Simulation summary

Crystal, Space group, System, Theory, Remark, Computed band gap [eV], measured
YScIn2N4, No. 166, -, DFT-LDA, -, 1.88, -
ReFePt, No. 156, -, DFT-LDA, not the ground state, 0.00, -
BaScP, No. 129, -, DFT (PBEsol), -, 0.00, -
LuIn2GaN4, No. 156, -, r2SCAN meta-GGA, -, 1.03, -
ZrCo2P2, No. 164, "+3% uniaxial strain along [11-20], other dimensions held", DFT (PBEsol), -, 0.00, -
Ti2RuNiAl2, No. 187, -, HSE03, -, 0.00, -
MgLa3O, No. 221, -, PBEsol+SOC, -, 0.00, -
AgGaP2Se6, No. 5, -, HSE06+D3(BJ), -, 1.32, "AgGaP2Se6 (β, trigonal): band gap 1.91 eV"
SnZrPb2O7, No. 5, -, HSE06 hybrid DFT, -, 1.09, -
Ti2HfSn, No. 63, -, DFT-LDA, -, 0.00, -
Ta2CrMn, No. 123, -, DFT (PBEsol), -, 0.00, -
BaGeF4, No. 38, -, SG4, -, 3.99, -